Calculated properties

Within r²SCAN on r²SCAN+rVV10 geometries, a surface Cu atom (bonded to H and 9 Cu, and to Si of the adsorbate; 0.1 Å above the adsorbate-free surface's top heavy atom) beside reacted SiH2Br2 (split into BrH2Si (on Cu) and Br (on Cu)) on clean (111) surface of copper (coverage = 1.14/nm2) (remark: other products may be lower) is found to have a ground-state partial charge on Cu from Bader analysis of 0.05 e and a final-state partial charge on Cu from Bader analysis, including the charge of the core hole of 0.56 e.